Simulation summary

zinc-blende ZnS, Pb_Zn defect, spin-polarized, total moment 0 μB at charge state +2 and 1 μB at charge state +1 / HSE06 + one-dimensional multiphonon theory (remark: other routes probably dominate; such values missed their lab check badly, and real capture can be far faster) / hole-capture cross section of the +1 charge state at 300 K, direct multiphonon process 1.7e-21 cm² / hole-capture cross section of the +1 charge state at 150 K, direct multiphonon process 3.3e-22 cm² / hole-capture cross section of the +1 charge state at 450 K, direct multiphonon process 3.2e-21 cm² / hole capture coefficient Cp at 300 K by direct multiphonon capture, initial charge state +1 1.9e-14 cm³/s / activation energy of the hole capture cross section near 300 K for charge state +1 0.05 eV
α-aluminum(III) oxide (space group R-3c), V_O–Ge_Al, spin-polarized, total moment 1 μB at charge state 0 and 0 μB at charge state -1 / HISS + one-dimensional multiphonon theory with HSE06 coupling (remark: depends on where the coupling is taken; such values missed their lab check badly, and real capture can be far faster) / electron trapping cross-section at 300 K, direct multiphonon mechanism, trap charge 0 before capture 1.7e-17 cm²
hafnium zirconate (space group Pc), N_O defect, on the O sublattice with 2 Hf and 2 Zr neighbours, average bond length 2.19 Å, total magnetization 1 μB for q = 0 and 0 μB for q = -1, in a metastable structure at q = 0 / DD-r2SCAN + one-dimensional multiphonon theory with HSE06 coupling (remark: one charge is never the lowest (negative U); the host also self-traps holes; from an extrapolated curve; depends on where the coupling is taken; such values missed their lab check badly, and real capture can be far faster) / hole-capture cross section of the -1 charge state at 300 K, direct multiphonon process 1.5e-15 cm²
rutile tin(IV) oxide, In_Sn defect, spin-polarized, total moment 2 μB at charge state +1 and 1 μB at charge state 0 / HISS + one-dimensional multiphonon theory with HSE06 coupling (remark: other routes probably dominate; such values missed their lab check badly, and real capture can be far faster) / electron trapping cross-section at 300 K, direct multiphonon mechanism, trap charge +1 before capture 2.3e-24 cm²
wurtzite GaN (space group P63mc), F on N's site next to S on N's site, net spin 1 μB at charge +2 and 0 μB at charge +1 / r2SCAN + one-dimensional multiphonon theory with HSE06 coupling (remark: one charge is never the lowest (negative U); the pair isn't bound at some charges; near or past the s-wave limit, so it only shows fast capture; such values missed their lab check badly, and real capture can be far faster) / electron trapping cross-section at 300 K, direct multiphonon mechanism, trap charge +2 before capture 1e-12 cm²
monoclinic hafnium(IV) oxide (space group P2_1/c), V_O–Si_Hf, 3-fold Hf-coordinated O site, mean distance 2.08 Å, total magnetic moment 1 μB for q = +1 and 0 μB for q = 0, metastable configuration for q = 0 / r2SCAN + one-dimensional multiphonon theory with HSE06 coupling (remark: one charge is never the lowest (negative U); the host also self-traps holes; other routes probably dominate; such values missed their lab check badly, and real capture can be far faster) / hole-capture cross section of the 0 charge state at 300 K, direct multiphonon process 2.3e-23 cm²
3C-carborundum (space group F-43m), Rh_Si defect, spin-polarized, total moment 1 μB at charge state 0 and 2 μB at charge state -1 / DD-r2SCAN + one-dimensional multiphonon theory with HSE06 coupling (remark: such values missed their lab check badly, and real capture can be far faster) / electron trapping cross-section at 300 K, direct multiphonon mechanism, trap charge 0 before capture 1.5e-14 cm²
beta-gallium sesquioxide (space group C2/m), V_Ga–Hf_Ga, first Ga site 4-coordinate by O, mean 1.84 Å, second Ga site 4-coordinate by O, mean 1.84 Å, spin-only moments 2 μB (charge +2) and 1 μB (charge +1) / HSE06 + one-dimensional multiphonon theory (remark: one charge is never the lowest (negative U); the pair isn't bound at some charges; the carrier changes its orbital on the way; one vibration describes it poorly; the host also self-traps holes; from an extrapolated curve; other routes probably dominate; the repulsion is overstated; such values missed their lab check badly, and real capture can be far faster) / hole-capture cross section of the +1 charge state at 300 K, direct multiphonon process 3.6e-21 cm² / hole-capture cross section of the +1 charge state at 150 K, direct multiphonon process 1e-22 cm² / hole-capture cross section of the +1 charge state at 450 K, direct multiphonon process 1.9e-20 cm² / hole capture coefficient Cp at 300 K by direct multiphonon capture, initial charge state +1 2.2e-14 cm³/s / activation energy of the hole capture cross section near 300 K for charge state +1 0.12 eV